Simulation summary

When Zn<sub>2</sub>Li<sub>2</sub>RbCsO<sub>4</sub> in C222 is calculated with DFT-r2SCAN, the Cs–neighbour distance averaged over the 22 closest atoms is 3.404 Å.